DFT results

VSSe (space group Cm, monoclinic), spins alternating (010) planes | r2SCAN+D3(BJ) | total magnetic moment per atom 0.00 μ_B/atom
Ta<sub>2</sub>RuGe<sub>2</sub> (space group P4/mbm, tetragonal) | r2SCAN meta-GGA | electronic density of states near the Fermi level (within about 0.2 eV) 0.268 states/eV per atom | Voigt–Reuss–Hill shear modulus 110.2 GPa | E<sub>Hill</sub> 281.4 GPa | stiffness matrix element C11 372.9 GPa | stiffness matrix element C12 161.7 GPa | stiffness matrix element C13 133.1 GPa